## gas-phase dissociative ionization e⁻ + Mg(OH)(Me-amd) → Mg(Me-amd) + OH⁺ + 2 e⁻, Me-amd: N,N'-dimethylacetamidinato
CCSD(T)//ωB97X-D3(BJ) results
remark: not checked against measurements
thermochemical threshold at 0 K: 17.90 eV

## amorphous In-Ga oxide (In:Ga = 3:1), In atom (bonded to 5 O; 3.64 Å from the defect) at an O vacancy holding two H (charge +2; as one H on metal and a hydroxyl; the missing O was bonded to 2 In and 2 Ga; nearest metals Ga at 1.8 Å, In at 2.4 Å, Ga at 2.4 Å, In at 2.4 Å and Ga at 3.4 Å)
r²SCAN results
remark: not checked against measurements; a learned potential made the glass; without the cell's charged background, about 0.2 eV higher per unit of positive charge; with the core hole its sign may differ
initial-state ΔBE(In 1s) vs. the In mean in the defect-free film: -0.10 eV
initial-state In 1s core-level binding energy shift relative to the same atom in the defect-free structure: 0.16 eV

## non-crystalline In–Ga–Zn oxide with [In]:[Ga]:[Zn] = 1:3:2, Zn atom (bonded to 5 O at 2.03 to 2.19 Å), undefected host, quenched structure no. 8
r²SCAN with semicore states results
remark: such values missed their lab check; a learned potential made the glass
C_Q (e²qQ/h) of ⁶⁷Zn: 29.6 MHz

## gaseous PH2F, name: fluorophosphine
binary-encounter-Bethe (BEB) theory on G0W0 levels//ωB97X-D3(BJ) results
remark: not checked against measurements
total electron-impact ionization cross section Q_ion(100 eV): 5.06 Å²
total electron-impact ionization cross section Q_ion(200 eV): 4.15 Å²
total electron-impact ionization cross section Q_ion(500 eV): 2.51 Å²
total electron-impact ionization cross section Q_ion(1000 eV): 1.54 Å²

## MoS2, recoiling S atom, 2H polytype, bonded to 3 Mo, 150-atom cell at 0 K, at r2SCAN+rVV10's lattice, kicked along [-1 0.24 0.76 0.03], 38° from pointing at a bonded neighbour, on a line that passes 0.9 Å from the S atom 3.0 Å ahead, one trajectory after a recoil of 18.8 eV
HSE06 on r²SCAN geometries results
remark: not checked against measurements
trajectory's peak potential energy above that of the defect-free crystal: 15.50 eV

## α-cristobalite SiO₂(101) slab terminated by 4.9 single Si–OH groups per nm² of surface, etch step (*CH2)SiF3 + HCl(g) → *CH3 + SiClF3(g) (HCl breaking the last Si-C back bond), periodic slab with a lateral area of 1.63 nm²
r²SCAN+rVV10 results
E_HOMO − E_vac of the slab (after the step, any gaseous product desorbed): -7.99 eV
slab LUMO energy vs. vacuum after reaction, with any gas-phase product removed: -1.37 eV
change in outward dipole moment per cell after the reaction step and removal of any gaseous product, relative to the surface before the step: 0.23 e Å

## a-Al₂O₃ between molybdenum (110) contacts, Al atom (bonded to 2 O at 1.88 Å and 4 Mo at 2.66 to 3.09 Å; 2.2 Å into the amorphous Al2O3 from the electrode's outer plane) in a stack
r²SCAN ΔSCF results
remark: atoms' shifts narrowly missed their lab check; one small model of the interface; the stack has a lower, rebuilt form; the shift's zero is unsure by a few tenths of an eV; the frozen core made Al's shifts 12% off in test molecules
Al 2p CLS vs. mean BE in a-Al₂O₃ at 3–5.5 Å from the metal: -1.52 eV

## H atom transfer from adsorbed CH₃CHC to the Al-terminated Ni₂Al₃(101̄1) surface, leaving CH₂CHC*
RPBE//rev-vdW-DF2 results
reaction barrier measured from the adsorbed reactant: 1.18 eV

## t-phase Hf₀.₅Zr₀.₅O₂ (P42/nmc) doped with 3.12% Sc (cation-site basis) and 1.56% F (anion-site basis), relaxed lattice parameters and positions (zero stress), one Zr₁₆Hf₁₅ScO₆₃F SQS, no configurational averaging
LDA results
remark: not checked against measurements
minimum pseudocubic lattice parameter: 5.018 angstrom
intermediate-length cell edge in the pseudocubic setting: 5.018 angstrom
max(apc, bpc, cpc): 5.106 angstrom

## unpassivated Al(111) surface, reaction TaCl5 → TaCl4* + Cl* (dissociative adsorption), 1.10 nm² slab cell
r²SCAN+rVV10 results
remark: this method missed its lab check on barriers
barrier height referenced to the adsorbed state: 0.09 eV
ETS − E(separated reactants): -1.21 eV
reverse activation barrier Ea(rev): 0.42 eV
overall energy barrier (largest rise from any state to a later one): 0.09 eV

## amorphous indium gallium oxide with an atomic In:Ga ratio of 1:1, O atom (bonded to 1 In and 2 Ga; 2.53 Å from the defect) at interstitial H (charge +1; as a hydroxyl; nearest metals In at 2.7 Å, In at 2.7 Å, In at 2.8 Å, Ga at 3.0 Å and Ga at 3.4 Å)
r²SCAN results
remark: not checked against measurements; a learned potential made the glass; without the cell's charged background, about 0.2 eV higher per unit of positive charge; with the core hole its sign may differ
initial-state ΔBE(O 1s) vs. the O mean in the defect-free film: 0.46 eV
initial-state O 1s core-level binding energy shift relative to the same atom in the defect-free structure: 0.09 eV

## C-for-O substitution with extra H near the interface of a-SiO₂ capping a-InGaZnO₄ (model 2), 6.6 Å deep in a-InGaZnO₄, measured from interface 1
HSE06 results
remark: one site in one model; one charge is only metastable; the defect moves or rebonds away from this site; a nearby site is lower; a lower state of another sort isn't counted; includes a wider rearrangement of the stack; an unsure charge correction; its depth differs with its charge; this method missed its lab check
thermodynamic charge-state transition energy (+4/+3) measured from the valence band top of amorphous InGaZnO₄: 6.33 eV